Relaxed structures from a DFT study of Hf(NMe2)4 adsorbed on fluorinated rutile GeO2(110), with 5.6 terminal F and 5.6 bridging F per nm²

They can include metastable forms and reference structures, such as a clean host or a free molecule. Learned potentials proposed many of the starting structures, and made any amorphous part.

A slab (C8F24Ge48H24HfN4O84), relaxed in r2SCAN+rVV10 with the first 78 atoms held:
193
Lattice="10.6193 0 0 3.3333 10.0826 0 0 0 37" pbc="T T F"
F 0.001 0 5
F 2.326 1.68 5
F 4.652 3.361 5
F 6.977 5.042 5
F 9.302 6.722 5
F 11.627 8.402 5
F 6.473 0.841 5.663
F 8.798 2.521 5.663
F 11.123 4.201 5.662
F 2.83 5.882 5.662
F 5.155 7.562 5.662
F 7.481 9.243 5.663
Ge 0 0.001 6.717
Ge 2.326 1.681 6.717
Ge 4.651 3.361 6.717
Ge 6.977 5.042 6.717
Ge 9.302 6.722 6.717
Ge 11.627 8.403 6.717
O 8.725 0.173 6.83
O 4.22 1.508 6.831
O 11.05 1.853 6.83
O 6.546 3.189 6.831
O 2.756 3.534 6.83
O 8.871 4.869 6.831
O 5.082 5.214 6.83
O 11.197 6.55 6.83
O 7.407 6.895 6.83
O 2.903 8.23 6.83
O 9.733 8.575 6.83
O 5.228 9.91 6.83
Ge 5.31 0.001 6.934
Ge 7.635 1.681 6.933
Ge 9.961 3.361 6.933
Ge 1.667 5.042 6.933
Ge 3.992 6.722 6.933
Ge 6.318 8.403 6.933
O 6.473 0.841 8.081
O 8.798 2.521 8.082
O 11.123 4.201 8.081
O 2.829 5.882 8.081
O 5.155 7.562 8.081
O 7.48 9.243 8.081
O 0.001 0 8.687
O 2.326 1.681 8.687
O 4.651 3.361 8.687
O 6.977 5.042 8.687
O 9.302 6.722 8.687
O 11.628 8.402 8.687
Ge 1.163 0.841 9.883
Ge 3.489 2.521 9.883
Ge 5.814 4.201 9.883
Ge 8.139 5.882 9.883
Ge 10.465 7.562 9.883
Ge 12.79 9.243 9.883
O 8.341 0.704 9.957
Ge 6.473 0.841 10.008
O 4.604 0.977 9.957
O 10.666 2.385 9.957
Ge 8.798 2.521 10.009
O 6.93 2.657 9.957
O 2.373 4.065 9.957
Ge 11.123 4.201 10.009
O 9.255 4.338 9.958
O 4.698 5.745 9.957
Ge 2.83 5.882 10.008
O 11.581 6.018 9.957
O 7.023 7.426 9.957
Ge 5.155 7.562 10.008
O 3.287 7.699 9.958
O 9.349 9.106 9.957
Ge 7.481 9.243 10.008
O 5.612 9.379 9.957
O 0 0.001 11.112
O 2.326 1.681 11.112
O 4.651 3.361 11.112
O 6.976 5.042 11.112
O 9.302 6.722 11.112
O 11.627 8.403 11.112
O 6.472 0.84 11.901
O 8.792 2.518 11.899
O 11.119 4.198 11.892
O 2.834 5.885 11.892
O 5.161 7.565 11.899
O 7.481 9.243 11.901
Ge 0 0.001 12.98
Ge 2.326 1.681 12.98
Ge 4.652 3.361 12.981
Ge 6.976 5.042 12.984
Ge 9.301 6.722 12.981
Ge 11.627 8.403 12.98
Ge 5.31 0 13.122
O 8.752 0.137 13.065
O 4.193 1.547 13.067
Ge 7.632 1.678 13.127
O 11.074 1.819 13.062
O 6.52 3.226 13.07
Ge 9.951 3.355 13.107
O 2.78 3.502 13.059
O 8.845 4.903 13.064
Ge 1.667 5.042 13.086
O 5.107 5.18 13.064
O 11.172 6.582 13.059
Ge 4.002 6.729 13.107
O 7.433 6.857 13.069
O 2.878 8.265 13.062
Ge 6.32 8.405 13.127
O 9.759 8.536 13.067
O 5.2 9.947 13.065
O 6.474 0.84 14.342
O 8.804 2.524 14.346
O 11.124 4.205 14.319
O 2.828 5.879 14.319
O 5.148 7.559 14.346
O 7.479 9.243 14.342
O 0 0.001 14.945
O 2.319 1.69 14.936
O 4.644 3.373 14.946
O 9.308 6.711 14.946
O 11.633 8.394 14.936
O 6.976 5.042 14.954
Ge 1.168 0.836 16.078
Ge 3.497 2.508 16.074
Ge 5.818 4.194 16.089
Ge 8.134 5.89 16.089
Ge 10.455 7.576 16.074
Ge 12.784 9.248 16.078
O 8.37 0.674 16.218
O 4.584 1.011 16.21
O 6.908 2.692 16.227
O 2.385 4.034 16.233
Ge 11.12 4.208 16.209
O 9.247 4.378 16.246
O 4.705 5.705 16.246
Ge 2.833 5.876 16.209
O 11.568 6.05 16.233
O 7.044 7.392 16.227
O 9.368 9.072 16.21
O 5.583 9.409 16.218
Ge 6.473 0.839 16.297
O 10.707 2.373 16.258
Ge 8.797 2.519 16.301
Ge 5.155 7.564 16.301
O 3.245 7.711 16.258
Ge 7.479 9.245 16.297
F 0 0.001 17.379
F 2.345 1.674 17.357
F 4.642 3.361 17.387
F 6.976 5.042 17.394
F 9.31 6.723 17.387
F 11.607 8.41 17.357
F 6.478 0.83 18.036
F 8.818 2.531 18.045
F 5.134 7.552 18.045
F 7.474 9.253 18.036
F 11.146 4.317 18.075
F 2.806 5.767 18.075
H 1.63 0.974 19.521
H 10.967 2.212 19.473
H 2.979 7.875 19.479
H 12.313 9.11 19.519
H 9.177 4.827 19.557
H 4.773 5.241 19.555
H 10.113 8.535 19.649
H 3.831 1.544 19.661
Hf 12.285 5.043 19.804
N 2.28 2.939 19.913
N 11.666 7.143 19.912
C 1.269 1.906 19.973
C 12.674 8.179 19.975
H 4.348 3.134 20.243
H 9.596 6.943 20.228
C 3.556 2.393 20.306
C 10.386 7.687 20.296
H 8.957 3.412 20.581
C 9.306 4.454 20.573
C 4.647 5.622 20.568
H 5 6.663 20.567
H 1.018 1.653 21.018
N 10.687 4.532 20.993
N 3.266 5.553 20.99
H 12.92 8.435 21.02
H 8.652 5.028 21.246
H 5.299 5.051 21.244
H 3.532 1.999 21.337
H 10.402 8.081 21.327
C 10.866 4.018 22.329
C 3.09 6.075 22.324
H 10.423 3.016 22.423
H 3.54 7.074 22.412
H 1.306 3.938 22.584
H 12.651 6.162 22.578
H 10.375 4.659 23.075
H 3.578 5.434 23.073

A slab (C8F24Ge48H24HfN4O84), relaxed in r2SCAN+rVV10 with the first 78 atoms held:
193
Lattice="10.6193 0 0 3.3333 10.0826 0 0 0 37" pbc="T T F"
F 0.001 0 5
F 2.326 1.68 5
F 4.652 3.361 5
F 6.977 5.042 5
F 9.302 6.722 5
F 11.627 8.402 5
F 6.473 0.841 5.663
F 8.798 2.521 5.663
F 11.123 4.201 5.662
F 2.83 5.882 5.662
F 5.155 7.562 5.662
F 7.481 9.243 5.663
Ge 0 0.001 6.717
Ge 2.326 1.681 6.717
Ge 4.651 3.361 6.717
Ge 6.977 5.042 6.717
Ge 9.302 6.722 6.717
Ge 11.627 8.403 6.717
O 8.725 0.173 6.83
O 4.22 1.508 6.831
O 11.05 1.853 6.83
O 6.546 3.189 6.831
O 2.756 3.534 6.83
O 8.871 4.869 6.831
O 5.082 5.214 6.83
O 11.197 6.55 6.83
O 7.407 6.895 6.83
O 2.903 8.23 6.83
O 9.733 8.575 6.83
O 5.228 9.91 6.83
Ge 5.31 0.001 6.934
Ge 7.635 1.681 6.933
Ge 9.961 3.361 6.933
Ge 1.667 5.042 6.933
Ge 3.992 6.722 6.933
Ge 6.318 8.403 6.933
O 6.473 0.841 8.081
O 8.798 2.521 8.082
O 11.123 4.201 8.081
O 2.829 5.882 8.081
O 5.155 7.562 8.081
O 7.48 9.243 8.081
O 0.001 0 8.687
O 2.326 1.681 8.687
O 4.651 3.361 8.687
O 6.977 5.042 8.687
O 9.302 6.722 8.687
O 11.628 8.402 8.687
Ge 1.163 0.841 9.883
Ge 3.489 2.521 9.883
Ge 5.814 4.201 9.883
Ge 8.139 5.882 9.883
Ge 10.465 7.562 9.883
Ge 12.79 9.243 9.883
O 8.341 0.704 9.957
Ge 6.473 0.841 10.008
O 4.604 0.977 9.957
O 10.666 2.385 9.957
Ge 8.798 2.521 10.009
O 6.93 2.657 9.957
O 2.373 4.065 9.957
Ge 11.123 4.201 10.009
O 9.255 4.338 9.958
O 4.698 5.745 9.957
Ge 2.83 5.882 10.008
O 11.581 6.018 9.957
O 7.023 7.426 9.957
Ge 5.155 7.562 10.008
O 3.287 7.699 9.958
O 9.349 9.106 9.957
Ge 7.481 9.243 10.008
O 5.612 9.379 9.957
O 0 0.001 11.112
O 2.326 1.681 11.112
O 4.651 3.361 11.112
O 6.976 5.042 11.112
O 9.302 6.722 11.112
O 11.627 8.403 11.112
O 6.473 0.84 11.9
O 8.794 2.516 11.899
O 11.12 4.198 11.894
O 2.834 5.884 11.893
O 5.16 7.565 11.899
O 7.481 9.242 11.9
Ge 0.001 0 12.984
Ge 2.326 1.68 12.981
Ge 4.651 3.361 12.981
Ge 6.977 5.041 12.98
Ge 9.302 6.721 12.98
Ge 11.628 8.402 12.981
Ge 5.31 0 13.121
O 8.752 0.136 13.071
O 4.192 1.545 13.066
Ge 7.632 1.679 13.125
O 11.075 1.818 13.065
O 6.52 3.226 13.065
Ge 9.953 3.355 13.108
O 2.779 3.501 13.06
O 8.846 4.902 13.062
Ge 1.667 5.041 13.091
O 5.107 5.18 13.064
O 11.174 6.582 13.058
Ge 4 6.727 13.108
O 7.434 6.857 13.067
O 2.879 8.264 13.063
Ge 6.321 8.404 13.125
O 9.762 8.537 13.068
O 5.201 9.946 13.069
O 6.472 0.842 14.34
O 8.803 2.527 14.344
O 11.127 4.203 14.324
O 2.825 5.883 14.325
O 5.149 7.557 14.344
O 7.48 9.242 14.34
O 2.317 1.691 14.945
O 4.644 3.37 14.936
O 6.979 5.039 14.946
O 9.313 6.708 14.937
O 11.641 8.386 14.945
O 3.335 10.08 14.952
Ge 1.17 0.832 16.088
Ge 3.499 2.508 16.075
Ge 5.818 4.193 16.078
Ge 8.138 5.887 16.078
Ge 10.457 7.574 16.074
Ge 12.786 9.248 16.089
O 8.368 0.671 16.221
O 4.579 1.006 16.213
O 10.7 2.362 16.242
O 6.91 2.692 16.214
O 2.4 4.044 16.244
Ge 11.13 4.191 16.22
Ge 2.826 5.887 16.222
O 7.045 7.388 16.209
O 9.376 9.075 16.206
O 5.588 9.408 16.224
Ge 6.473 0.84 16.295
Ge 8.796 2.519 16.292
O 9.258 4.379 16.265
O 4.698 5.703 16.258
O 11.555 6.036 16.254
Ge 5.16 7.561 16.292
O 3.254 7.717 16.252
Ge 7.483 9.24 16.295
F 0.002 0 17.391
F 2.325 1.686 17.381
F 4.659 3.346 17.359
F 6.979 5.042 17.379
F 9.291 6.745 17.357
F 11.625 8.398 17.382
F 6.468 0.844 18.034
F 8.8 2.533 18.038
F 5.161 7.542 18.038
F 7.493 9.228 18.033
F 11.244 4.149 18.095
F 2.725 5.901 18.098
H 4.234 1.815 19.529
H 9.119 4.721 19.513
H 4.852 5.299 19.54
H 9.741 8.198 19.494
H 5.555 3.671 19.621
H 8.416 6.351 19.57
H 10.076 2.779 19.794
Hf 1.671 5.022 19.821
H 3.892 7.263 19.782
N 3.461 3.744 19.85
N 10.5 6.274 19.866
H 2.522 1.873 20.004
C 4.775 4.326 20.029
C 9.183 5.695 20.003
H 11.441 8.144 20.013
C 10.462 7.685 20.149
C 3.497 2.336 20.156
C 10.447 2.672 20.81
C 3.533 7.361 20.804
H 10.822 1.645 20.932
H 3.167 8.389 20.944
N 11.487 3.632 21.111
H 5.011 4.465 21.098
H 8.907 5.558 21.063
N 2.49 6.405 21.105
H 3.806 2.152 21.201
H 10.127 7.893 21.182
H 9.598 2.786 21.5
H 4.391 7.232 21.48
C 1.458 3.372 22.404
C 12.521 6.666 22.399
H 1.792 2.327 22.475
H 12.187 7.711 22.468
H 2.322 4.013 22.582
H 11.656 6.026 22.578
H 11.348 3.534 23.211
H 2.631 6.505 23.206

A slab (C8F24Ge48H24HfN4O84), relaxed in r2SCAN+rVV10 with the first 78 atoms held:
193
Lattice="10.6193 0 0 3.3333 10.0826 0 0 0 37" pbc="T T F"
F 0.001 0 5
F 2.326 1.68 5
F 4.652 3.361 5
F 6.977 5.042 5
F 9.302 6.722 5
F 11.627 8.402 5
F 6.473 0.841 5.663
F 8.798 2.521 5.663
F 11.123 4.201 5.662
F 2.83 5.882 5.662
F 5.155 7.562 5.662
F 7.481 9.243 5.663
Ge 0 0.001 6.717
Ge 2.326 1.681 6.717
Ge 4.651 3.361 6.717
Ge 6.977 5.042 6.717
Ge 9.302 6.722 6.717
Ge 11.627 8.403 6.717
O 8.725 0.173 6.83
O 4.22 1.508 6.831
O 11.05 1.853 6.83
O 6.546 3.189 6.831
O 2.756 3.534 6.83
O 8.871 4.869 6.831
O 5.082 5.214 6.83
O 11.197 6.55 6.83
O 7.407 6.895 6.83
O 2.903 8.23 6.83
O 9.733 8.575 6.83
O 5.228 9.91 6.83
Ge 5.31 0.001 6.934
Ge 7.635 1.681 6.933
Ge 9.961 3.361 6.933
Ge 1.667 5.042 6.933
Ge 3.992 6.722 6.933
Ge 6.318 8.403 6.933
O 6.473 0.841 8.081
O 8.798 2.521 8.082
O 11.123 4.201 8.081
O 2.829 5.882 8.081
O 5.155 7.562 8.081
O 7.48 9.243 8.081
O 0.001 0 8.687
O 2.326 1.681 8.687
O 4.651 3.361 8.687
O 6.977 5.042 8.687
O 9.302 6.722 8.687
O 11.628 8.402 8.687
Ge 1.163 0.841 9.883
Ge 3.489 2.521 9.883
Ge 5.814 4.201 9.883
Ge 8.139 5.882 9.883
Ge 10.465 7.562 9.883
Ge 12.79 9.243 9.883
O 8.341 0.704 9.957
Ge 6.473 0.841 10.008
O 4.604 0.977 9.957
O 10.666 2.385 9.957
Ge 8.798 2.521 10.009
O 6.93 2.657 9.957
O 2.373 4.065 9.957
Ge 11.123 4.201 10.009
O 9.255 4.338 9.958
O 4.698 5.745 9.957
Ge 2.83 5.882 10.008
O 11.581 6.018 9.957
O 7.023 7.426 9.957
Ge 5.155 7.562 10.008
O 3.287 7.699 9.958
O 9.349 9.106 9.957
Ge 7.481 9.243 10.008
O 5.612 9.379 9.957
O 0 0.001 11.112
O 2.326 1.681 11.112
O 4.651 3.361 11.112
O 6.976 5.042 11.112
O 9.302 6.722 11.112
O 11.627 8.403 11.112
O 6.473 0.839 11.901
O 8.793 2.517 11.9
O 11.12 4.197 11.892
O 2.835 5.884 11.892
O 5.162 7.564 11.899
O 7.482 9.242 11.901
Ge 0.001 -0.001 12.98
Ge 2.327 1.679 12.981
Ge 4.653 3.36 12.981
Ge 6.977 5.041 12.984
Ge 9.302 6.721 12.981
Ge 11.628 8.402 12.98
Ge 5.311 -0.001 13.122
O 8.753 0.136 13.067
O 4.194 1.546 13.065
Ge 7.633 1.677 13.127
O 11.075 1.818 13.064
O 6.521 3.225 13.068
Ge 9.952 3.354 13.109
O 2.781 3.501 13.06
O 8.846 4.902 13.063
Ge 1.667 5.04 13.087
O 5.108 5.179 13.066
O 11.173 6.58 13.057
Ge 4.003 6.728 13.106
O 7.434 6.856 13.071
O 2.879 8.263 13.061
Ge 6.321 8.405 13.127
O 9.76 8.535 13.069
O 5.201 9.945 13.064
O 6.474 0.84 14.342
O 8.805 2.525 14.347
O 11.124 4.205 14.321
O 2.828 5.879 14.318
O 5.148 7.559 14.345
O 7.479 9.243 14.342
O 2.322 1.685 14.935
O 4.648 3.368 14.946
O 9.311 6.705 14.946
O 11.637 8.39 14.936
O 3.336 10.079 14.945
O 6.981 5.037 14.954
Ge 1.17 0.833 16.077
Ge 3.499 2.505 16.075
Ge 5.821 4.19 16.088
Ge 8.137 5.887 16.09
Ge 10.457 7.572 16.073
Ge 12.787 9.244 16.079
O 8.372 0.671 16.215
O 4.586 1.009 16.214
O 6.911 2.688 16.23
O 2.388 4.031 16.227
Ge 11.123 4.204 16.213
O 4.708 5.703 16.239
Ge 2.836 5.872 16.207
O 11.57 6.046 16.24
O 7.047 7.388 16.224
O 9.37 9.069 16.206
O 5.585 9.406 16.221
Ge 6.476 0.835 16.298
O 10.708 2.369 16.255
Ge 8.8 2.515 16.302
O 9.25 4.376 16.254
Ge 5.158 7.561 16.301
O 3.247 7.707 16.261
Ge 7.481 9.241 16.298
F 2.343 1.675 17.357
F 4.644 3.361 17.387
F 6.976 5.039 17.394
F 9.311 6.723 17.387
F 11.606 8.411 17.357
F 3.332 10.078 17.379
F 6.484 0.822 18.036
F 8.823 2.523 18.047
F 5.138 7.545 18.046
F 7.48 9.245 18.036
F 11.164 4.298 18.082
F 2.825 5.752 18.069
H 1.684 0.934 19.541
H 11.019 2.167 19.474
H 4.804 5.208 19.529
H 2.982 7.856 19.489
H 12.296 9.072 19.504
H 9.213 4.728 19.616
H 10.099 8.45 19.603
H 3.879 1.5 19.691
Hf 1.703 5.02 19.806
N 2.332 2.909 19.893
N 11.679 7.102 19.922
C 1.323 1.873 19.977
C 12.669 8.153 19.976
H 4.401 3.109 20.216
H 9.612 6.866 20.229
C 3.607 2.372 20.304
C 10.385 7.628 20.28
C 4.69 5.594 20.542
H 5.047 6.634 20.534
C 9.37 4.367 20.633
H 9.043 3.319 20.657
H 1.078 1.641 21.028
N 10.757 4.479 21.025
N 3.312 5.532 20.977
H 12.907 8.43 21.018
H 5.346 5.022 21.213
H 3.58 2.016 21.349
H 8.718 4.933 21.315
H 10.382 8.057 21.297
C 3.148 6.072 22.305
C 10.974 3.978 22.361
H 3.6 7.072 22.375
H 10.55 2.97 22.472
H 1.42 3.92 22.593
H 2.092 6.165 22.566
H 10.487 4.617 23.111
H 3.641 5.441 23.059

A slab (C8F24Ge48H24HfN4O84), relaxed in r2SCAN+rVV10 with the first 78 atoms held:
193
Lattice="10.6193 0 0 3.3333 10.0826 0 0 0 37" pbc="T T F"
F 0.001 0 5
F 2.326 1.68 5
F 4.652 3.361 5
F 6.977 5.042 5
F 9.302 6.722 5
F 11.627 8.402 5
F 6.473 0.841 5.663
F 8.798 2.521 5.663
F 11.123 4.201 5.662
F 2.83 5.882 5.662
F 5.155 7.562 5.662
F 7.481 9.243 5.663
Ge 0 0.001 6.717
Ge 2.326 1.681 6.717
Ge 4.651 3.361 6.717
Ge 6.977 5.042 6.717
Ge 9.302 6.722 6.717
Ge 11.627 8.403 6.717
O 8.725 0.173 6.83
O 4.22 1.508 6.831
O 11.05 1.853 6.83
O 6.546 3.189 6.831
O 2.756 3.534 6.83
O 8.871 4.869 6.831
O 5.082 5.214 6.83
O 11.197 6.55 6.83
O 7.407 6.895 6.83
O 2.903 8.23 6.83
O 9.733 8.575 6.83
O 5.228 9.91 6.83
Ge 5.31 0.001 6.934
Ge 7.635 1.681 6.933
Ge 9.961 3.361 6.933
Ge 1.667 5.042 6.933
Ge 3.992 6.722 6.933
Ge 6.318 8.403 6.933
O 6.473 0.841 8.081
O 8.798 2.521 8.082
O 11.123 4.201 8.081
O 2.829 5.882 8.081
O 5.155 7.562 8.081
O 7.48 9.243 8.081
O 0.001 0 8.687
O 2.326 1.681 8.687
O 4.651 3.361 8.687
O 6.977 5.042 8.687
O 9.302 6.722 8.687
O 11.628 8.402 8.687
Ge 1.163 0.841 9.883
Ge 3.489 2.521 9.883
Ge 5.814 4.201 9.883
Ge 8.139 5.882 9.883
Ge 10.465 7.562 9.883
Ge 12.79 9.243 9.883
O 8.341 0.704 9.957
Ge 6.473 0.841 10.008
O 4.604 0.977 9.957
O 10.666 2.385 9.957
Ge 8.798 2.521 10.009
O 6.93 2.657 9.957
O 2.373 4.065 9.957
Ge 11.123 4.201 10.009
O 9.255 4.338 9.958
O 4.698 5.745 9.957
Ge 2.83 5.882 10.008
O 11.581 6.018 9.957
O 7.023 7.426 9.957
Ge 5.155 7.562 10.008
O 3.287 7.699 9.958
O 9.349 9.106 9.957
Ge 7.481 9.243 10.008
O 5.612 9.379 9.957
O 0 0.001 11.112
O 2.326 1.681 11.112
O 4.651 3.361 11.112
O 6.976 5.042 11.112
O 9.302 6.722 11.112
O 11.627 8.403 11.112
O 6.472 0.84 11.894
O 8.798 2.521 11.893
O 11.124 4.202 11.893
O 2.83 5.882 11.893
O 5.155 7.562 11.894
O 7.48 9.242 11.894
Ge 0 0 12.981
Ge 2.325 1.68 12.981
Ge 4.651 3.361 12.98
Ge 6.977 5.042 12.981
Ge 9.303 6.722 12.982
Ge 11.628 8.403 12.982
Ge 5.309 -0.001 13.115
O 8.751 0.137 13.053
O 4.194 1.543 13.053
Ge 7.635 1.681 13.113
O 11.076 1.817 13.053
O 6.52 3.224 13.051
Ge 9.96 3.361 13.113
O 2.783 3.497 13.052
O 8.846 4.905 13.053
Ge 1.669 5.042 13.114
O 5.109 5.178 13.052
O 11.171 6.586 13.054
Ge 3.994 6.722 13.116
O 7.434 6.858 13.053
O 2.876 8.266 13.053
Ge 6.317 8.402 13.117
O 9.76 8.539 13.053
O 5.201 9.946 13.053
O 6.473 0.84 14.325
O 8.797 2.521 14.324
O 11.124 4.2 14.323
O 2.829 5.883 14.325
O 5.155 7.562 14.327
O 7.481 9.242 14.327
O 2.323 1.678 14.925
O 4.653 3.359 14.923
O 6.977 5.041 14.925
O 9.303 6.725 14.928
O 11.628 8.406 14.932
O 13.951 10.081 14.929
Ge 1.161 0.837 16.064
Ge 3.489 2.52 16.058
Ge 5.811 4.202 16.063
Ge 8.139 5.882 16.061
Ge 10.467 7.562 16.068
Ge 12.791 9.242 16.071
O 8.367 0.673 16.21
O 4.576 1.012 16.199
O 10.684 2.347 16.196
O 6.902 2.693 16.188
O 2.401 4.027 16.186
O 9.232 4.377 16.194
O 4.723 5.709 16.19
O 11.557 6.051 16.195
O 7.052 7.388 16.197
O 3.261 7.733 16.2
O 9.377 9.074 16.201
O 5.588 9.412 16.199
Ge 6.471 0.843 16.271
Ge 8.795 2.526 16.274
Ge 11.127 4.198 16.267
Ge 2.831 5.881 16.279
Ge 5.156 7.561 16.284
Ge 7.481 9.24 16.282
F 2.312 1.675 17.345
F 6.972 5.036 17.349
F 0.005 0.001 17.359
F 4.651 3.363 17.351
F 9.308 6.721 17.36
F 11.628 8.403 17.363
F 6.466 0.861 18.013
F 8.772 2.563 18.017
F 11.146 4.182 18.004
F 2.833 5.871 18.013
F 5.163 7.55 18.018
F 7.492 9.235 18.02
H 8.833 0.03 19.304
H 7.937 6.457 19.328
H 3.216 2.411 19.384
H 4.482 1.175 19.486
H 9.747 4.773 19.587
H 9.729 1.387 19.99
C 3.984 1.977 20.03
H 3.712 4.676 19.991
H 6.34 6.104 19.982
H 9.886 9.62 20.106
C 9.018 0.596 20.226
C 7.407 6.043 20.196
N 4.919 2.999 20.45
C 9.261 4.548 20.542
N 7.822 4.69 20.467
N 7.786 1.14 20.743
H 9.54 3.516 20.802
C 4.233 4.219 20.841
H 3.455 1.541 20.893
Hf 6.897 2.944 20.947
H 12.813 9.99 20.948
C 6.809 0.1 21.014
H 7.638 6.71 21.041
H 4.937 4.961 21.235
H 9.689 5.205 21.314
H 5.873 0.526 21.404
H 3.492 4.023 21.631
H 10.509 9.473 21.771
H 6.558 5.25 22.903
N 6.821 3.168 23.003
H 7.084 1.147 23.495
C 6.576 4.443 23.636
C 6.88 2.103 23.975
H 5.621 4.447 24.182
H 7.364 4.677 24.368
H 5.938 2.019 24.539
H 7.676 2.287 24.712

A slab (C8F24Ge48H24HfN4O84), relaxed in r2SCAN+rVV10 with the first 78 atoms held:
193
Lattice="10.6193 0 0 3.3333 10.0826 0 0 0 37" pbc="T T F"
F 0.001 0 5
F 2.326 1.68 5
F 4.652 3.361 5
F 6.977 5.042 5
F 9.302 6.722 5
F 11.627 8.402 5
F 6.473 0.841 5.663
F 8.798 2.521 5.663
F 11.123 4.201 5.662
F 2.83 5.882 5.662
F 5.155 7.562 5.662
F 7.481 9.243 5.663
Ge 0 0.001 6.717
Ge 2.326 1.681 6.717
Ge 4.651 3.361 6.717
Ge 6.977 5.042 6.717
Ge 9.302 6.722 6.717
Ge 11.627 8.403 6.717
O 8.725 0.173 6.83
O 4.22 1.508 6.831
O 11.05 1.853 6.83
O 6.546 3.189 6.831
O 2.756 3.534 6.83
O 8.871 4.869 6.831
O 5.082 5.214 6.83
O 11.197 6.55 6.83
O 7.407 6.895 6.83
O 2.903 8.23 6.83
O 9.733 8.575 6.83
O 5.228 9.91 6.83
Ge 5.31 0.001 6.934
Ge 7.635 1.681 6.933
Ge 9.961 3.361 6.933
Ge 1.667 5.042 6.933
Ge 3.992 6.722 6.933
Ge 6.318 8.403 6.933
O 6.473 0.841 8.081
O 8.798 2.521 8.082
O 11.123 4.201 8.081
O 2.829 5.882 8.081
O 5.155 7.562 8.081
O 7.48 9.243 8.081
O 0.001 0 8.687
O 2.326 1.681 8.687
O 4.651 3.361 8.687
O 6.977 5.042 8.687
O 9.302 6.722 8.687
O 11.628 8.402 8.687
Ge 1.163 0.841 9.883
Ge 3.489 2.521 9.883
Ge 5.814 4.201 9.883
Ge 8.139 5.882 9.883
Ge 10.465 7.562 9.883
Ge 12.79 9.243 9.883
O 8.341 0.704 9.957
Ge 6.473 0.841 10.008
O 4.604 0.977 9.957
O 10.666 2.385 9.957
Ge 8.798 2.521 10.009
O 6.93 2.657 9.957
O 2.373 4.065 9.957
Ge 11.123 4.201 10.009
O 9.255 4.338 9.958
O 4.698 5.745 9.957
Ge 2.83 5.882 10.008
O 11.581 6.018 9.957
O 7.023 7.426 9.957
Ge 5.155 7.562 10.008
O 3.287 7.699 9.958
O 9.349 9.106 9.957
Ge 7.481 9.243 10.008
O 5.612 9.379 9.957
O 0 0.001 11.112
O 2.326 1.681 11.112
O 4.651 3.361 11.112
O 6.976 5.042 11.112
O 9.302 6.722 11.112
O 11.627 8.403 11.112
O 6.472 0.841 11.902
O 8.792 2.518 11.9
O 11.119 4.198 11.893
O 2.835 5.886 11.892
O 5.16 7.566 11.899
O 7.481 9.244 11.902
Ge 0 0 12.979
Ge 2.326 1.68 12.978
Ge 4.653 3.362 12.98
Ge 6.977 5.042 12.985
Ge 9.301 6.722 12.981
Ge 11.627 8.403 12.981
Ge 5.311 0 13.123
O 8.752 0.137 13.067
O 4.194 1.548 13.071
Ge 7.633 1.678 13.129
O 11.074 1.819 13.063
O 6.521 3.226 13.072
Ge 9.951 3.354 13.108
O 2.781 3.502 13.061
O 8.846 4.903 13.067
Ge 1.668 5.042 13.086
O 5.109 5.181 13.066
O 11.173 6.581 13.062
Ge 4.003 6.729 13.109
O 7.434 6.858 13.071
O 2.878 8.264 13.066
Ge 6.321 8.405 13.128
O 9.759 8.536 13.069
O 5.2 9.947 13.069
O 6.475 0.84 14.346
O 11.126 4.203 14.321
O 2.829 5.877 14.322
O 5.15 7.558 14.348
O 7.481 9.242 14.344
O 8.806 2.524 14.351
O 10.615 0.004 14.947
O 2.317 1.691 14.937
O 4.647 3.377 14.947
O 11.63 8.395 14.941
O 6.979 5.044 14.958
O 9.307 6.712 14.951
Ge 1.166 0.835 16.074
Ge 3.5 2.509 16.066
Ge 5.821 4.197 16.093
Ge 8.135 5.892 16.095
Ge 10.454 7.575 16.079
Ge 12.783 9.246 16.081
O 8.368 0.674 16.231
O 4.584 1.013 16.21
O 6.909 2.694 16.234
O 2.386 4.032 16.242
Ge 11.121 4.209 16.209
Ge 2.834 5.877 16.212
O 11.566 6.047 16.239
O 7.044 7.395 16.239
O 9.368 9.073 16.224
O 5.582 9.413 16.218
Ge 6.473 0.84 16.301
O 10.71 2.373 16.27
Ge 8.797 2.52 16.306
O 9.251 4.378 16.257
O 4.708 5.706 16.255
Ge 5.154 7.566 16.305
O 3.246 7.713 16.255
Ge 7.478 9.246 16.298
F 0.002 0.001 17.385
F 2.348 1.675 17.364
F 4.637 3.356 17.394
F 6.979 5.043 17.402
F 9.313 6.72 17.396
F 11.613 8.4 17.369
F 6.468 0.838 18.043
F 7.463 9.272 18.041
F 8.822 2.531 18.055
F 11.16 4.316 18.097
F 2.802 5.781 18.074
F 5.126 7.569 18.051
H 10.927 2.155 19.333
H 4.764 5.018 19.441
H 1.532 0.858 19.517
H 3.759 1.417 19.511
H 2.89 7.93 19.568
H 9.974 8.43 19.649
H 12.178 9.113 19.572
H 9.25 4.524 19.702
N 2.239 2.813 19.844
Hf 12.251 5.098 19.818
C 1.185 1.826 19.891
N 11.598 7.117 19.946
C 12.561 8.199 20.039
C 3.509 2.236 20.198
H 4.303 2.974 20.179
H 9.53 6.799 20.174
C 10.272 7.587 20.286
C 4.69 5.432 20.447
H 5.112 6.444 20.405
C 9.429 4.233 20.739
H 9.134 3.177 20.83
H 0.883 1.672 20.937
N 3.314 5.465 20.901
N 10.817 4.42 21.114
H 5.321 4.832 21.12
H 12.761 8.446 21.094
H 3.455 1.788 21.201
H 10.238 7.946 21.328
H 8.76 4.82 21.384
C 3.214 6.037 22.229
H 3.734 7.004 22.277
C 11.059 3.964 22.462
H 2.172 6.206 22.51
H 10.706 2.929 22.596
H 1.503 3.988 22.704
H 3.671 5.382 22.986
H 10.523 4.577 23.201
